DFT results

Q: What does DFT-HSE06 give for the (211) surface of LuCu2O4 [I41/a] (ending in Cu over O, from the bulk band edges)?
A: The electron affinity is 3.31 eV.

Task: estimate the r2SCAN+rVV10 result for a (130) slab of SnS (tin monosulfide) [Cmc21] (terminated by S over Sn).
Answer: tensile surface stress averaged over directions 0.5 N/m

Q: What does r2SCAN+rVV10 with HSE06 band edges give for Sb on Sn's site in MgIn2SnAs4 [I-42m]?
A: The transition level above valence band (+1/0) is 0.91 eV and the transition level below conduction band (+1/0) is 0.01 eV.

Q: What does DFT-HSE06 give for an Al_Sn center in chalcopyrite MgSnSb2?
A: The transition level above valence band (0/-1) is 0.02 eV and the transition level below conduction band (0/-1) is 1.00 eV.

Q: What does DFT-r2SCAN give for the (010) surface of Sr2YSbO6 [P21/c] (ending in O over O and SrO)?
A: The outer atoms move out from slab middle (O) is -0.36 Å.

Task: estimate the DFT-HSE06 result for an O_N center in strontium calcium bismuth nitride (SrCa2BiN) [P4/mmm].
Answer: transition level above valence band (+1/0) 0.83 eV and transition level below conduction band (+1/0) 0.00 eV

Q: What does DFT-r2SCAN give for a (110) slab of hafnium germanide (HfGe) [Fm-3m] (terminated by HfGe over HfGe)?
A: The outer atoms move out from slab middle (Hf) is -0.26 Å and the outer atoms move out from slab middle (Ge) is 0.24 Å.

Q: What does r2SCAN+rVV10 give for a self-trapped hole in AgCuAl2Te4 [I-4] (remark: no self-trapped carrier was found)?
A: The trapping energy is 0.00 eV.

Task: estimate the r2SCAN with HSE06 band edges result for a Sn_Hf center in monoclinic hafnium oxide [P21/c] (remark: further charges may be stable).
Answer: transition level above valence band (0/-2) 4.38 eV and transition level below conduction band (0/-2) 1.30 eV

Task: estimate the DFT-r2SCAN result for the (100) surface of Sb2O5 [C2/c] (ending in O over Sb, from the bulk band edges).
Answer: ionization potential 8.06 eV

Task: estimate the DFT-r2SCAN result for the (0001) surface of C14 Laves phase NbFe2 [P63/mmc] (ending in 3 Fe over Nb).
Answer: work function 4.38 eV

Q: What does r2SCAN with HSE06 band edges give for Ga vacancy in ZnGa2Se4 [P-42m] (in the growth that favours it most) (remark: further charges may be stable)?
A: The formation energy with Fermi level in mid gap is 1.78 eV.

Task: estimate the DFT-HSE06 result for a N_O center in C12H16CaK2N12O16 [C2/m] (site 8j at 0.2 0.15 0.68).
Answer: transition level above valence band (+1/0) 2.03 eV, transition level below conduction band (+1/0) 4.17 eV, transition level above valence band (0/-1) 2.34 eV and transition level below conduction band (0/-1) 3.86 eV

Task: estimate the DFT-r2SCAN result for the (112) BiOSe surface [I4/mmm] (terminated by Bi over Se, from the bulk band edges).
Answer: ionization potential 4.64 eV

Task: estimate the r2SCAN+rVV10 with HSE06 band edges result for an In_Mg center in silver magnesium indium selenide (AgMg2InSe4) [I-42m] (remark: further charges may be stable).
Answer: unpaired electrons (charge +1) 0.00 and unpaired electrons (charge 0) 1

Task: estimate the DFT-r2SCAN result for a (101) slab of yttrium germanide (YGe) [I41/amd] (terminated by Y over Ge and Y).
Answer: work function 2.95 eV